Calculated properties

[HSE06] a regular Si-Si bond with added H near the interface of SiO2 on relaxed Si0.5Ge0.5(001), 0.7 Å into the Si0.5Ge0.5 from interface 2 (remark: one site in one model; a metastable level; the passivant doesn't stay bonded at the defect; this method missed its lab check): (0/-1) charge transition level above the VBM of Si0.5Ge0.5 = 0.50 eV